Simulation summary

formula; space group; case; theory; remark; result
Pt7Cu4; P-1; -; DFT-r2SCAN; -; "lattice constant a 4.673 Å; lattice constant b 4.717 Å; c-axis lattice parameter 7.167 Å; mass per unit volume 17.37 g/cm³; mean nearest-neighbor separation 2.678 Å; separation of the closest pair of atoms 2.659 Å"
ordered InAs0.4Sb0.6; Imm2; (010) facet, 11.2 Å film; DFT-r2SCAN; -; "mean nearest-neighbor separation 2.703 Å; distance between the top and bottom atomic planes of the slab 9.587 Å; separation of the closest pair of atoms 2.625 Å"
4Hb-tantalum disulfide; -; Pd_Ta (site 1 of 2), 1 in 12; rVV10; -; substitution energy E_sub 2.83 eV
Ca3MgO4; Pmmm; Au substituting for Mg, 1 in 4; DFT-r2SCAN; -; substitution energy E_sub 5.56 eV
HfTi3Cr3N7; R3m; Pb substituting for Ti (site 1 of 3), 16.7% Pb; DFT-HSE06; -; "net spin magnetic moment per cell 12.94 μ_B; highest spin moment of any atom 2.542 μ_B"
KAcSeTe; R3m; Cl_Se, 1 in 7; DFT-PBEsol; doubtful; "net spin magnetic moment per cell 0.169 μ_B; highest spin moment of any atom 0.011 μ_B"
Ba2ZnHg3Al2Ge2; C2; -; SG4; -; near-Fermi-level density of states (DOS, window half-width ≈ 0.4 eV) 0.344 states/eV per atom
Ca5Pb3; P6_3/mcm; Ag_Pb, 1 in 12; DFT-r2SCAN; -; near-Fermi-level density of states (DOS, window half-width ≈ 0.4 eV) 0.484 states/eV per atom
CaMgSc4O8; R3m; Bi_Ca, 1 in 4; DFT-HSE06; doubtful: it includes the strain energy of another functional's geometry; substitution energy E_sub 7.94 eV
V2MoFe; Fm-3m; (110) facet, 4.1 Å film; DFT-PBEsol; -; work function φ 4.52 eV
Ag3AsSe4; Pmn21; -; DFT-r2SCAN; -; average electron effective mass 0.11 m0
HfSSe; P1; As_Se (site 1 of 5), 1 in 10; DFT (LDA); -; "calculated maximum gap around the Fermi energy 0.270 eV; calculated energy of the lowest unoccupied state relative to the highest occupied state 0.000 eV"
SrAs2O6; P6_3/mcm; (10-11) facet, 3.9 Å film; DFT-HSE06; -; ionization potential 8.98 eV
CaAu3Zn3; P6_3/m; (11-20) facet, 8.3 Å film; DFT-r2SCAN; -; work function φ 4.08 eV
HfCrAs; P31m; Mo_Cr, 1 in 9; DFT-PBEsol; -; substitution energy E_sub -0.15 eV
W3Mo5; Im-3m; Fe substituting for Mo (next to 8 Mo), 1 in 20; BEEF-vdW; doubtful; net spin magnetic moment per cell 3.124 μ_B
Ca3LaAl8; R3m; Vac_Al^{0} (site 2 of 4), 48-atom cell; r²SCAN+SOC; -; near-Fermi-level density of states (DOS, window half-width ≈ 0.4 eV) 0.483 states/eV per atom
CrIr; P-6m2; Pd_Ir, 1 in 18; r²SCAN+rVV10; -; near-Fermi-level density of states (DOS, window half-width ≈ 0.4 eV) 0.899 states/eV per atom
Hf2Zr2S7Se; Cm; -; rev-vdW-DF2; -; formation energy from the elements -1.67 eV per atom
Zr2Sn; I4/mmm; (100) facet, 9.3 Å film; WC; doubtful: it includes the strain energy of another functional's geometry; surface formation energy 2.01 J/m2
BaMn2Ge2; I4/mmm; -; PBEsol+DMFT; -; "largest screened d-shell local moment in the paramagnetic phase 2.480 μ_B; largest instantaneous d-shell magnetic moment 2.958 μ_B"
HfMoN2; P-6m2; (11-20) facet, 7.3 Å film; DFT-r2SCAN; -; "mean nearest-neighbor separation 2.114 Å; distance between the top and bottom atomic planes of the slab 6.043 Å; separation of the closest pair of atoms 2.012 Å"
BaHBr2; P2/m; -; DFT-r2SCAN; -; mean nearest-neighbour distance of Br 3.105 Å
lanthanum disilicate; P1; F_O (site 11 of 14), 1 in 28; AM05; doubtful; "net spin magnetic moment per cell 0.334 μ_B; highest spin moment of any atom 0.100 μ_B"
MgCoB; P4/nmm; Vac_Mg^{0}, 24-atom cell; DFT-r2SCAN; -; near-Fermi-level density of states (DOS, window half-width ≈ 0.4 eV) 0.342 states/eV per atom
TiCo5; Cmmm; (100) facet, 5.2 Å film; DFT-r2SCAN; doubtful; surface formation energy 2.51 J/m2
MgV2ZrO6; R3; -; DFT-r2SCAN; -; "lattice constant a 5.172 Å; c-axis lattice parameter 13.91 Å"
tetragonal dichromium boride; -; Br_B, 1 in 8; SG4; doubtful: it includes the strain energy of another functional's geometry; substitution energy E_sub 5.63 eV
PdNi4Cu4; I4/mmm; (100) facet, 7.6 Å film; PBEsol+SOC; -; work function φ 4.62 eV
Na2NiSnO4; P2/m; neutral Na vacancy (site 2 of 2), 32-atom cell; DFT-r2SCAN; -; "net spin magnetic moment per cell 7 μ_B; highest spin moment of any atom 1.613 μ_B"
CsMnVCl6; P312; (11-20) facet, 6.3 Å film; DFT-r2SCAN; -; highest spin moment of any atom 4.393 μ_B
ordered Sc0.25Al0.75N; Amm2; Vac_Al^{0} (site 1 of 2), 64-atom cell; DFT-PBEsol; -; "net spin magnetic moment per cell 3 μ_B; highest spin moment of any atom 0.559 μ_B"